Q: What does r2SCAN give for an O atom (bonded to 2 Ga and 1 Zn at 1.82 to 1.96 Å) in low-density a-InGaZnO4 (ρ = 5.53 g/cm³) (quenched structure 8, no defects) (remark: such values missed their lab check; a learned potential made the glass)?
A: The C_Q(¹⁷O) is 4.31 MHz and the EFG tensor asymmetry is 0.71.